Within r2SCAN meta-GGA, MgIn₂Sn (space group P4/mmm) is found to have a nearest-neighbour In–In distance of 3.17 Å and a first-neighbor distance r(Mg–Sn) of 3.17 Å.
Within r2SCAN meta-GGA, Zr₇N₈ (space group P1̄) is found to have a first-neighbor distance r(Zr–N) of 2.22 Å.
La₃UO₆Cl₃ (space group P6₃/m) was studied in r2SCAN meta-GGA, where its first-neighbor distance r(U–O) equals 2.09 Å, its first-neighbor distance r(La–O) equals 2.44 Å and its first-neighbor distance r(La–Cl) equals 3.06 Å.
Within r2SCAN meta-GGA, Y₄MgAg₃ (space group Pmmm) is found to have a first-neighbor distance r(Y–Ag) of 3.09 Å and a first-neighbor distance r(Y–Mg) of 3.18 Å.
FrCuGaF₆ (space group Imma) was studied in r2SCAN meta-GGA, where its first-neighbor distance r(Ga–F) equals 1.87 Å, its first-neighbor distance r(Cu–F) equals 1.89 Å and its first-neighbor distance r(Fr–F) equals 3.12 Å.
Within r2SCAN meta-GGA, FeRuPtAl (space group F4̄3m) is found to have a first-neighbor distance r(Fe–Pt) of 2.61 Å, a first-neighbor distance r(Fe–Ru) of 2.61 Å and a first-neighbor distance r(Ru–Al) of 2.61 Å.
BaLa₂Ni₄Ga₂ (space group C2/m) was studied in r2SCAN meta-GGA, where its first-neighbor distance r(Ni–Ga) equals 2.40 Å, its first-neighbor distance r(La–Ni) equals 2.94 Å and its first-neighbor distance r(Ba–Ni) equals 2.99 Å.
Ca2CoCu3Ge4 (space group P-4m2) was studied in r2SCAN meta-GGA, where its first-neighbor distance r(Cu–Ge) equals 2.41 Å, its first-neighbor distance r(Co–Ge) equals 2.42 Å and its first-neighbor distance r(Ca–Ge) equals 3.13 Å.